Computed values

We ran HSE06 on r2SCAN geometries on a Zn atom (bonded to 4 O; 3.36 Å from the defect) at interstitial H (charge -1; as H on metal; nearest metals Zn at 1.6 Å, Zn at 1.8 Å, Ga at 3.0 Å, Zn at 3.4 Å and Zn at 3.4 Å) in amorphous InGaZnO4 (cooled at 3 K/ps) (remark: such values missed their lab check; a learned potential made the glass; usually not the lowest form at this charge; includes a lasting rearrangement of the glass) and found that its ⁶⁷Zn NMR quadrupolar coupling parameter C_Q is 25.1 MHz.